Calculated properties

## potassium hexafluoroantimonate(V) (Fm-3m), +1.5% uniaxial strain along [001]
LDA results
effective mass of electrons: 0.92 m_0

## BaCu2TiS4 (I222)
N12 results
effective mass of electrons: 0.93 m_0

## γ-gallium(II) selenide (R3m)
HSE06+D3 results
effective mass of electrons: 0.15 m_0
lab value: GaSe (phase not stated): electron mass 1.6 m_e (along c)

## Ag3P11 (Cm), at 4.5 GPa
vdW-DF3-opt1 results
effective mass of electrons: 0.47 m_0

## tetragonal LaVO4 (I41/amd), -1% uniaxial strain along [100]
SOGGA results
effective mass of electrons: 1.17 m_0

## RbCO (I4/mmm)
LDA results
effective mass of electrons: 0.60 m_0

## C8H5ClN4 (P-1)
LDA results
effective mass of electrons: 2.21 m_0

## Y2SeO6 (I-42m), -2% biaxial strain in the (110) plane
GLLB-SC results
effective mass of electrons: 0.91 m_0

## Ge2H6O2S (Cmcm), -2.25% uniaxial strain along [010]
HSE06+D3 results
effective mass of electrons: 0.77 m_0

## C4H8N10O8 (P-1)
HSE06+D3(BJ) results
remark: doubtful
effective mass of electrons: 4.08 m_0

## cubic perovskite thallium manganese trifluoride, -1% uniaxial strain along [001]
LDA+U results
remark: doubtful
effective mass of electrons: 0.45 m_0

## Ta3NbSn2Se12 (P1)
HSE12s results
effective mass of electrons: 1.07 m_0

## MgAg2SiSSe3 (Cm)
r2SCAN results
effective mass of electrons: 0.19 m_0

## K2ScInO4 (P-6m2), +2% biaxial strain in the (0001) plane
PBEsol results
effective mass of electrons: 0.48 m_0

## sodium niobium oxide (P4mm), +1.8% shear strain between [001] and [110]
HSE06 results
effective mass of electrons: 0.47 m_0

## LiGa3As2Se2 (P-4m2)
r2SCAN results
effective mass of electrons: 0.11 m_0

## K2TeAt6 (I4/m)
r2SCAN results
effective mass of electrons: 0.48 m_0

## Mg3Cd3Se2Te4 (P3m1)
LDA results
effective mass of electrons: 0.11 m_0

## InSbSSe2 (P3m1), +1% uniaxial strain along [11-20], other dimensions held
rev-vdW-DF2 results
effective mass of electrons: 0.16 m_0

## Mg2Zn3S2Te3 (R3m)
LDA results
effective mass of electrons: 0.16 m_0

## SrSnO3 (Imma)
WC results
effective mass of electrons: 0.33 m_0

## Mg4Zn3O7 (R3m), -3% biaxial strain in the (11-20) plane
PBEsol results
effective mass of electrons: 0.34 m_0

## Li2PtCl6 (Fm-3m)
r2SCAN results
effective mass of electrons: 0.57 m_0

## Mg8SeTe7 (Fmm2), +0.75% biaxial strain in the (100) plane
r2SCAN results
effective mass of electrons: 0.21 m_0